β-NaS was studied in GW (G0W0@PBEsol), where its theoretical energy band gap equals 2.85 eV.
monoclinic ordered Zr$_{0.5}$Ti$_{0.5}$SSe (No. 6) was studied in PBE+D3(BJ), where its lattice parameter a equals 5.781 Å, its lattice parameter b equals 3.556 Å, its c lattice constant equals 6.160 Å, its density ρ equals 4.735 g cm⁻³, its mean nearest-neighbour distance equals 2.494 Å and its lattice angle β of the conventional cell equals 90.11 degrees.
Within LDA, rhombohedral MnFe$_2$Al (No. 166) (under biaxial strain of +1% in the (11$\bar{2}$0) plane) is found to have a strain perpendicular to the (11$\bar{2}$0) plane of -0.599 %.
Within HSE06@PBE, trigonal Pb$_3$SSe$_2$ (No. 164) is found to have a theoretical energy band gap of 0.57 eV.
orthorhombic ordered AlP$_{0.75}$As$_{0.25}$ (No. 38) was studied in r²SCAN (remark: doubtful: it includes the strain energy of another functional's geometry), where its formation energy per atom equals -0.72 eV/atom.
Within PET-OMAD-S (machine-learned potential), rhombohedral ordered Al$_{0.2}$Sc$_{0.8}$N (No. 166) is found to have an incompressibility of 208 GPa.
tetragonal Fe$_2$As (No. 129) (nonmagnetic calculation) was studied in SCAN (remark: doubtful: it includes the strain energy of another functional's geometry), where its energy difference E − E(FM start) equals 486.4 meV per Fe atom.
Within MACE-MPA-0 (machine-learned potential), tetragonal WReO$_6$ (No. 123) (remark: without LO-TO splitting) is found to have a highest phonon wavenumber at q = 0 (without LO–TO splitting) of 930 cm^-1.
trigonal TaWC (No. 156) was studied in PET-OMat-S (machine-learned potential), where its C$_{44}$ equals 113.5 GPa, its Poisson's ratio from the Hill-averaged bulk and shear moduli equals 0.297, its isotropic aggregate V$_P$ equals 5.280 km/s, its speed of sound (shear waves, polycrystal) equals 2.837 km/s and its θ$_D$ from elastic constants equals 398.2 K.
monoclinic ordered Hg$_{0.5}$Zn$_{0.5}$S (No. 8) (under biaxial strain of +0.8% in the (001) plane) was studied in r²SCAN, where its theoretical energy band gap equals 0.87 eV.
orthorhombic RuNbO$_4$ (No. 65) was studied in PBE, where its lattice parameter a equals 6.697 Å, its lattice parameter b equals 6.734 Å, its c lattice constant equals 3.048 Å, its density ρ equals 6.233 g cm⁻³, its mean nearest-neighbour distance equals 2.014 Å and its distance from ruthenium to the closest atom in its first coordination shell equals 2.031 Å.
Within LDA, tetragonal Th$_2$BiO$_2$I (No. 99) is found to have an electronic DOS in a window of about ±0.2 eV centered on the Fermi energy of 0.093 states/eV per atom.